First-principles data

Compound  Symmetry  System  Method  Remark  Result
MnSiB  I4mm  (101) surface, no spin  r²SCAN  may be polar  surface energy 2.85 J/m2
BiAsSe₃  Pnma, #62  -  r2SCAN+rVV10  -  volume 26.8 Å³/atom
AgCuSc₂Te₄  R3m, #160  -  HSE06  -  formation energy -0.97 eV/atom
Li₂NiGeO₄  C2/m, #12  -  HSE06  -  magnetic moment 0.00 μB/atom
Ba₂Sr₂P₂O  I4/mmm, #139  -  r2SCAN+rVV10  -  bulk modulus 52 GPa
Li₂PtAg₂  R-3m, #166  -  phonons alone in r2SCAN, at 300 K  -  mean free path of electrons at 300 K in r2SCAN 26.9 nm
NaAuS  C2/m, #12  -  r²SCAN  -  shear modulus 7 GPa; Young's modulus 19 GPa
Mg₂CdTe₃  P3m1, #156  start: r²SCAN  G0W0@r2SCAN  -  least direct gap by G0W0 from r2SCAN 2.88 eV; excess of the least direct gap over the band gap by G0W0 from r2SCAN 0.00 eV
V₂MoSi  P4₂/mmc, #131  spin-orbit: if heavy  r2SCAN with the coupling to phonons  -  Sommerfeld coefficient γ in r2SCAN, with any correction for spin-orbit coupling 6.18 mJ/(mol K²)
Ba₃CaMg₅Bi₆(31-2) surface  Cm, #8  -  r²SCAN  -  surface energy 0.45 J/m2
Sb3AsO6  R-3m  -  r2SCAN+rVV10  -  magnetic moment 0.00 μB/atom
Sc3AlO6  R-3  -  r²SCAN  -  volume 11.0 Å³/atom